Calculated properties

At the r2SCAN level, Sc4Ag2InGa (space group No. 166) shows an avg. Bader charge (Sc) of 1.49 e, an avg. Bader charge (Ag) of -1.39 e, an avg. Bader charge (In) of -1.39 e and an avg. Bader charge (Ga) of -1.77 e.
According to r2SCAN, La2CuGa (space group No. 59) has an imaginary part of the interband dielectric function at 0.5 eV of 49, an imaginary part of the interband dielectric function at 0.75 eV of 48, an imaginary part of the interband dielectric function at 1 eV of 42, an imaginary part of the interband dielectric function at 1.25 eV of 39, an imaginary part of the interband dielectric function at 1.5 eV of 38 and an imaginary part of the interband dielectric function at 2 eV of 23.
According to r2SCAN, CaZnGe2 (space group No. 11) has a Zn 3d orbital occupancy per atom of 9.9, an EF-referenced center of mass of the occupied Zn 3d partial DOS of -7.95 eV, a Ge 4s orbital occupancy per atom of 1.6, an EF-referenced center of mass of the occupied Ge 4s partial DOS of -8.71 eV, a Ge 4p orbital occupancy per atom of 3.5 and an EF-referenced center of mass of the occupied Ge 4p partial DOS of -3.17 eV.
At the r2SCAN+rVV10 level, rock-salt yttrium antimonide (space group No. 225) shows an optical reflectivity R at 450 nm of 38 %, an optical reflectivity R at 550 nm of 39 %, an optical reflectivity R at 633 nm of 39 % and an optical reflectivity R at 650 nm of 40 %.
At the r2SCAN level, Ba4TiIrO8 (space group No. 65) shows an electron DOS effective mass of 14 m_e, a conduction-band effective DOS at 300 K of 1.3e+21 cm⁻³, an energy difference from the first conduction band to the next with the same spin of 1.36 eV, a hole effective mass of 2.7 m_e, a mh* (DOS) of 5.5 m_e and an effective density of states for holes at T = 300 K of 3.2e+20 cm⁻³.
According to r2SCAN, Ag2InAl2 (space group No. 127) has a formation energy of 0.07 eV atom⁻¹.
At the r2SCAN+U level, Ba3MnNb2O9 (space group P-3m1) shows an electron band mass of 0.88 m_e.
According to r2SCAN, Mg3Rh3Bi (space group No. 166) has a cell volume per atom of 17.7 Å3/atom.